Computed values

## vacancy-ordered double perovskite rubidium hexabromostannate(IV), ε$_{biax}$ = -2.25% in the (001) plane
HSE06@PBE results
calculated minimum direct energy gap: 2.124 eV

## HfTiV$_2$O$_8$ (Cmm2), ε$_{biax}$ = -2% in the (010) plane
r2SCAN meta-GGA results
atomic volume: 10.2 Å3/atom

## V$_2$Re$_3$CoGa$_2$ (R3m)
GGA-PBEsol results
atomic volume: 13.3 Å3/atom

## Fe4IrPb7 (Cm)
GGA-PBE results
a-axis lattice constant: 11.39 angstrom
lattice parameter b: 8.634 angstrom
c-axis length: 7.122 angstrom
β (conventional cell): 128.4 °

## cadmium metastannate (CdSnO$_3$) (R32)
SevenNet-0 (machine-learned potential) results
bulk modulus K: 144 GPa
measured: CdSnO3 (phase not stated): bulk modulus = 185 GPa

## Ta$_3$NbC$_4$ (C2/m)
r2SCAN meta-GGA results
shortest Ta nearest-neighbour distance: 2.225 angstrom
maximum first-shell bond length around tantalum: 2.235 angstrom

## CdZnGe$_2$O$_6$ (R3)
GGA-PBE results
remark: doubtful
m$_h$* (harmonic average over directions): 2.514 m_0

## KNaPt₄Se₃S₃ (No. 8), (001) in-plane biaxial strain of -0.8%
GGA-PBE results
remark: doubtful
m$_h$* (harmonic average over directions): 1.356 m_0

## Bi2SbTe2S (P-3m1)
MACE-MPA-0 (machine-learned potential) results
bulk modulus K: 50 GPa

## VNbO$_4$ (P2$_1$)
r2SCAN meta-GGA results
maximum local spin moment: 1.486 Bohr magnetons

## CsScMo2O8 (P-3m1)
HSEsol results
calculated minimum direct energy gap: 5.076 eV

## MnFe$_2$Ga (I4/mmm)
r2SCAN meta-GGA results
net spin moment: 0.79 μB per atom